Relaxed structures from a DFT study of a Si dangling bond (backed by three Si, a centre of the Pb family) near the interface of SiO2 on Si(001) (model 3)

They can include metastable forms and reference structures, such as a clean host or a free molecule. Learned potentials proposed many of the starting structures, and made any amorphous part.

A reaction's end (H8O69Si133), relaxed in HSE06:
210
Lattice="10.8886 0 0 0 10.8886 0 0.5359 0.1607 30.0152" pbc="T T T"
O 2.822 8.187 0.174
O 8.319 2.709 0.27
Si 4.414 4.117 0.64
Si 1.668 7.095 0.621
Si 3.938 9.309 0.645
Si 1.297 1.28 0.728
Si 7.251 1.565 0.788
Si 9.436 3.775 0.849
Si 7.466 7.381 0.792
Si 9.155 9.106 0.759
Si 2.833 5.413 1.862
Si 2.83 0.024 1.986
Si 8.33 5.519 1.988
Si 0.098 8.204 1.98
Si 5.585 8.208 1.958
Si 5.677 2.772 2.066
Si 8.303 10.845 2.107
Si 0.05 2.612 2.183
Si 4.227 1.385 3.335
Si 1.495 4.085 3.325
Si 4.228 6.763 3.274
Si 6.984 4.164 3.409
Si 9.72 6.791 3.388
Si 1.458 9.562 3.36
Si 6.845 9.567 3.417
Si 9.633 1.266 3.526
Si 2.855 8.15 4.642
Si 2.857 2.737 4.696
Si 0.169 5.43 4.739
Si 5.56 5.468 4.73
Si 8.281 8.167 4.694
Si 5.533 0.042 4.768
Si 8.293 2.737 4.761
Si 0.145 10.845 4.821
Si 1.502 1.376 6.091
Si 6.915 1.393 6.11
Si 4.208 4.094 6.077
Si 9.682 4.075 6.096
Si 1.522 6.813 6.067
Si 6.93 6.824 6.083
Si 4.174 9.517 6.062
Si 9.629 9.495 6.112
Si 8.297 5.44 7.422
Si 2.861 5.456 7.446
Si 11.017 8.142 7.43
Si 5.556 8.185 7.433
Si 2.836 10.882 7.434
Si 8.282 10.898 7.448
Si 0.135 2.715 7.461
Si 5.561 2.747 7.451
Si 4.197 1.369 8.772
Si 9.645 1.361 8.823
Si 1.5 4.081 8.798
Si 6.94 4.095 8.803
Si 4.215 6.821 8.816
Si 9.664 6.782 8.782
Si 1.466 9.524 8.79
Si 6.905 9.55 8.8
Si 2.863 2.72 10.148
Si 11.019 5.424 10.144
Si 8.281 8.149 10.1
Si 5.539 10.93 10.144
Si 8.278 2.73 10.181
Si 5.589 5.454 10.161
Si 2.831 8.187 10.161
Si 11.006 10.873 10.165
Si 1.51 1.35 11.497
Si 6.864 1.398 11.536
Si 4.233 4.079 11.51
Si 9.665 4.089 11.527
Si 1.488 6.777 11.5
Si 6.955 6.817 11.513
Si 9.609 9.492 11.473
Si 4.179 9.589 11.508
Si 11.049 2.706 12.831
Si 10.944 8.092 12.812
Si 5.571 8.222 12.793
Si 8.197 10.833 12.789
Si 2.899 5.446 12.853
Si 8.309 5.454 12.897
Si 2.839 10.925 12.931
Si 5.54 2.771 12.97
Si 9.594 1.303 14.031
Si 1.423 9.434 14.109
Si 1.547 4.063 14.187
Si 4.279 6.87 14.164
Si 6.863 9.526 14.243
Si 6.947 4.163 14.311
Si 9.643 6.795 14.308
Si 4.177 1.411 14.373
Si 10.871 10.749 15.365
Si 8.352 2.663 15.467
Si 2.807 8.138 15.466
Si 11.083 5.386 15.551
Si 5.757 5.762 15.634
Si 8.233 8.188 15.625
Si 3.014 2.994 15.728
Si 5.55 10.898 15.67
O 1.027 0.886 16.102
Si 10.054 3.654 16.723
Si 4.21 4.633 16.848
Si 3.971 9.583 16.849
Si 7.257 1.157 16.888
Si 1.775 6.55 16.853
Si 9.381 9.753 16.871
Si 0.761 2.031 17.212
O 2.256 2.671 17.201
Si 6.892 7.138 17.256
O 3.002 5.611 17.397
O 8.332 10.909 17.394
H 2.98 10.456 17.526
O 5.021 4.036 18.127
H 9.627 4.055 18.074
O 1.051 7.211 18.15
O 6.792 2.039 18.177
O 9.975 8.994 18.197
H 3.85 1.653 18.333
Si 5.34 8.537 18.387
H 4.415 1.191 18.462
O 11.167 1.268 18.551
Si 6.302 3.41 18.874
O 7.534 4.471 18.941
O 9.548 6.446 18.932
Si 10.607 7.681 18.917
Si 7.976 6.033 19.134
O 5.908 9.833 19.246
O 4.758 7.505 19.532
Si 10.912 1.234 20.139
O 5.823 3.066 20.361
O 11.051 8.127 20.405
O 9.329 1.16 20.518
O 0.663 2.583 20.718
O 7.737 6.342 20.726
O 0.706 10.763 20.711
Si 5.645 10.363 20.762
O 4.666 0.744 20.892
O 3.254 2.925 21.038
Si 4.567 7.627 21.14
Si 4.719 2.316 21.261
O 1.593 4.932 21.44
Si 10.955 9.424 21.364
O 7.061 10.822 21.355
O 3.045 7.223 21.489
Si 8.605 0.218 21.631
Si 1.787 3.315 21.602
O 4.939 9.146 21.57
O 9.382 9.692 21.646
O 5.527 6.636 21.968
Si 7.035 6.106 22.172
Si 2.333 6.05 22.341
O 7.02 4.549 22.636
O 5.229 2.544 22.779
O 0.818 9.146 22.756
O 8.734 0.928 23.066
O 1.54 2.793 23.106
O 3.476 5.236 23.141
O 1.347 6.688 23.441
O 7.726 6.959 23.363
Si 6.231 3.509 23.605
H 1.992 3.21 23.843
Si 0.678 8.066 23.945
O 10.03 7.763 24.248
O 7.229 2.564 24.448
Si 8.097 1.202 24.513
O 5.367 4.371 24.668
Si 3.94 5.112 24.67
Si 8.598 7.227 24.7
O 7.184 10.813 24.954
O 2.775 4.199 25.341
O 4.062 6.568 25.34
O 1.369 8.634 25.27
O 9.334 1.437 25.524
O 8.752 5.832 25.523
O 7.963 8.374 25.66
O 5.448 8.821 25.748
Si 6.889 9.555 25.939
H 2.838 10.602 25.868
O 0.772 2.687 26.173
Si 4.546 7.653 26.437
Si 2.147 9.438 26.433
Si 10.167 2.235 26.645
Si 2.048 3.561 26.634
O 9.369 3.613 26.979
Si 8.983 5.192 26.991
O 3.244 8.394 27.053
O 3.129 2.612 27.361
O 5.311 4.135 27.433
O 6.931 10.171 27.444
O 5.391 6.818 27.549
O 1.092 9.955 27.549
O 1.633 4.771 27.608
O 10.194 6.021 27.708
O 5.378 1.434 27.765
O 7.61 5.367 27.818
O 10.356 1.185 27.872
Si 4.581 2.811 28.032
Si 6.031 5.435 28.106
Si 6.158 0.22 28.513
Si 0.583 5.519 28.575
Si 11.032 10.768 28.574
O 9.933 9.748 29.2
O 1.386 6.709 29.313
O 5.108 10.183 29.327
H 7.718 7.294 29.377
O 7.215 0.92 29.505
O 4.423 3.117 29.614
O 10.907 4.448 29.633
O 5.784 5.346 29.712
H 2.387 2.39 29.778
O 0.977 0.351 29.87
